Computed values

baddeleyite-type HfO₂, interstitial B atom, overall spin moment 1 μB when the defect charge is -2, 0 μB when it is -3, metastable arrangement when it is -3 by DFT (r2SCAN) (remark: one charge is never the lowest (negative U); such barriers missed their lab check, and real ones can be far lower) → classical electron-capture energy barrier from the crossing of the configuration-coordinate curves, initial charge -2 0.05 eV, electron capture barrier from Marcus theory (initial charge state -2) 0.05 eV
beta-Si₃N₄ in #176, C substitutional on Si neighboring an interstitial H atom, overall spin moment 1 μB when the defect charge is 0, 0 μB when it is -1, metastable arrangement when it is -1 by HISS (remark: one charge is never the lowest (negative U); it has rearranged away from the named sites; such barriers missed their lab check, and real ones can be far lower) → ΔEb for hole capture, q = -1 (classical, from potential energy curves along the configuration coordinate) 1.56 eV, Marcus barrier for valence-band hole capture by the -1 charge state 2.03 eV
wurtzite GaN, As substitutional on Ga, spin-polarized, total moment 0 μB at charge state +2 and 1 μB at charge state +1 by DD-r2SCAN (remark: one charge is never the lowest (negative U); from an extrapolated curve; such barriers missed their lab check, and real ones can be far lower) → classical electron-capture energy barrier from the crossing of the configuration-coordinate curves, initial charge +2 0.10 eV, electron capture barrier from Marcus theory (initial charge state +2) 0.13 eV, Marcus barrier for valence-band hole capture by the +1 charge state 0.59 eV
InGaZnO₄ in #10, Mg substitutional on Zn neighboring the O vacancy, with an ordered cation distribution, O site with local environment 3 In + 1 Zn, mean neighbour distance 2.12 Å, net spin moment 1 μB when the charge is +1 and 0 μB when it is 0, in a metastable geometry when it is 0 by hybrid DFT (HSE06) (remark: one charge is never the lowest (negative U); the pair isn't bound at some charges; such barriers missed their lab check, and real ones can be far lower) → classical electron-capture energy barrier from the crossing of the configuration-coordinate curves, initial charge +1 0.04 eV, electron capture barrier from Marcus theory (initial charge state +1) 0.05 eV, ΔEb for hole capture, q = 0 (classical, from potential energy curves along the configuration coordinate) 0.69 eV, Marcus barrier for valence-band hole capture by the 0 charge state 0.81 eV
monoclinic Ga₂O₃, W substitutional on Ga, on Ga bonded to 6 O at 2.00 Å on average, magnetization 0 μB per cell at charge +3 and 1 μB per cell at charge +2 by DFT (r2SCAN) (remark: the host also self-traps holes; such barriers missed their lab check, and real ones can be far lower) → ΔEb for hole capture, q = +2 (classical, from potential energy curves along the configuration coordinate) 0.02 eV, Marcus barrier for valence-band hole capture by the +2 charge state 0.01 eV